DFT results

formula; symmetry; case; method; remark; E_surf [J m⁻²]
Co1 Ga1 Mn1 Rh1; F-43m, cubic; (110)-oriented surface, 4.1-Å-thick slab; r2SCAN meta-GGA; doubtful; 1.84
Pt4 Si1; P4/nmm, tetragonal; (100)-oriented surface, 5.9-Å-thick slab; r2SCAN meta-GGA; -; 1.87
Mo1 Ni8; I4/mmm, tetragonal; (100)-oriented surface, 7.4-Å-thick slab; EAM (force field); -; 1.95
Ni6 S2 Si1; I4mm, tetragonal; (100)-oriented surface, 6.9-Å-thick slab; LDA (VWN); doubtful: it includes the strain energy of another functional's geometry; 1.48
As1 Li6 Sb1; P-6m2, hexagonal; (11-20)-oriented surface, 4.5-Å-thick slab; BLYP; doubtful: it includes the strain energy of another functional's geometry; 0.42
Cr4Al; I4/m; (110) surface, 9.0 Å film; HSE06 hybrid DFT; doubtful: it includes the strain energy of another functional's geometry; 3.69
C6 Nb1 Zr5; C2/m, monoclinic; (010)-oriented surface, 14.7-Å-thick slab; PET-OMat-S (machine-learned potential); -; 2.87
Ba3 Ge4 Pd2; C2/m, monoclinic; (110)-oriented surface, 7.9-Å-thick slab; HSE06 hybrid DFT; doubtful: it includes the strain energy of another functional's geometry; 0.71
C1 Nb1 Ti2; C2/m, monoclinic; (010)-oriented surface, 10.6-Å-thick slab; DFT (PBEsol); -; 2.75
Al2 Ga2 N1 P3; P3m1, trigonal; (11-20)-oriented surface, 7.3-Å-thick slab; HSE06 hybrid DFT; doubtful: it includes the strain energy of another functional's geometry; 0.43
RhAsS; P213; (001) surface, 11.5 Å film; r²SCAN+D3(BJ); -; 1.54
Mn1 Sn2 Y6; P-62m, hexagonal; (10-10)-oriented surface, 20.9-Å-thick slab; DFT (PBEsol); -; 1.13